Within PBE, the (100) surface plane of CuAs2 [Pnnm] (4.7 Å slab) is found to have a N(E) within ~0.2 eV of EF of 0.698 states/eV per atom. Within RPBE, Ti2MnFe9N3 [P-3m1] (remark: doubtful: it includes the strain energy of another functional's geometry) is found to have an enthalpy of mixing ΔH_mix from the Pm-3m end members MnFe3N and TiFe3N of -48.92 meV per atom.